Computed values

At the r2SCAN+rVV10 level, a shorted metal-ferroelectric-metal structure of Pca2_1 HfO2(001) with N-terminated HfN(111) as top and bottom electrodes (single-domain slab with 8 cation planes, rock-salt-structured HfN strained to match it, abrupt contacts, P = 0 for cubic fluorite) (remark: not checked against measurements) shows a mean bulk cation–anion polar displacement along the out-of-plane direction of 0.29 Å.

At the r2SCAN+rVV10 level, a shorted capacitor of tetragonal (P4mm) PbTiO3 (001) between Ag(001) electrodes (16 cation planes thick, ending in TiO2 below and PbO above, fcc Ag strained to fit the film, abrupt single-domain model, polarized toward the top interface) (remark: not checked against measurements) shows a mean bulk cation–anion polar displacement along the out-of-plane direction of 0.41 Å.